Computed values

Al3Co3NbTi (R-3m, #166), nickel substituting for cobalt (Ni_Co), site fraction 1/12 / PBEsol / lattice parameter a 5.363 Å / lattice parameter c 12.74 Å / mean dopant–neighbour distance over the 12 closest atoms 2.667 Å / atomic volume change ΔΩ/Ω_0 0.252 %
YLaO3 (C2/m, #12) / PBEsol / lattice parameter a 13.45 Å / lattice parameter b 3.815 Å / lattice parameter c 6.503 Å / mass density 6.221 g cm⁻³ / ⟨d_NN⟩ 2.288 Å / angle between the a and c axes of the conventional cell 118.0 deg
ordered In0.2Al0.8Sb (Cm, #8) / PBEsol / lattice parameter a 7.638 Å / lattice parameter b 4.412 Å / lattice parameter c 18.17 Å
ordered AlSe0.5S0.5 (P-6m2, #187), phosphorus substituting for selenium (P_Se), dopant: P, 25% / PBE+D3(BJ) / lattice parameter a 3.669 Å / lattice parameter c 15.53 Å / mean dopant–neighbour distance over the 3 closest atoms 2.253 Å / atomic volume change ΔΩ/Ω_0 -1.117 %
SrHF (I-4m2, #119), oxygen substituting for fluorine (O_F), +0.75% (001) epitaxial strain, dopant fraction 1/8 / PBEsol / lattice parameter a 4.112 Å / lattice parameter c 5.687 Å / mean dopant–neighbour distance over the 4 closest atoms 2.440 Å / atomic volume change ΔΩ/Ω_0 -0.729 %
TaNb3C2N2 (Pmm2), O substituting for N (next to 6 Nb), 25% O / r2SCAN / lattice parameter a 2.875 Å / lattice parameter b 6.007 Å / lattice parameter c 5.179 Å / mean dopant–neighbour distance over the 6 closest atoms 2.280 Å / atomic volume change ΔΩ/Ω_0 0.092 %
Sc3InAl2N6 (P3m1) / PBEsol / lattice parameter a 3.092 Å / lattice parameter c 15.15 Å
corundum-type Ga2O3, indium substituting for gallium (In_Ga), site fraction 1/16 / PBE / lattice parameter a 5.094 Å / lattice parameter c 13.70 Å / mean dopant–neighbour distance over the 6 closest atoms 2.161 Å / atomic volume change ΔΩ/Ω_0 1.879 %
ordered Al0.75Ga0.25Se, two-dimensional (2D) nanosheet / PBE / lattice parameter a 3.789 Å / lattice parameter b 6.563 Å / ⟨d_NN⟩ 2.468 Å / vertical height h between the lowest and highest atoms 4.907 Å / average nearest-neighbor distance around Al (CN = 4) 2.494 Å
ordered Si0.5Ge0.375Sn0.125 (P3m1, #156), bismuth substituting for tin (Bi_Sn), site fraction 1/4 / PBEsol / lattice parameter a 3.988 Å / lattice parameter c 13.26 Å / mean dopant–neighbour distance over the 4 closest atoms 2.689 Å / atomic volume change ΔΩ/Ω_0 0.921 %
CuMnSb (F-43m, #216), tin substituting for antimony (Sn_Sb), site fraction 1/8 / PBEsol (remark: not the ground state) / lattice parameter a 5.970 Å / mean dopant–neighbour distance over the 4 closest atoms 2.592 Å / atomic volume change ΔΩ/Ω_0 -0.166 %
perovskite TaKO3 / PBE / lattice parameter a 4.029 Å / mass density 6.808 g cm⁻³ / ⟨d_NN⟩ 2.181 Å / average nearest-neighbor distance around Ta (CN = 6) 2.014 Å [experiment: a = 3.99 Å (cubic perovskite), density = 7.015 g/cm³ (cubic, single crystal)]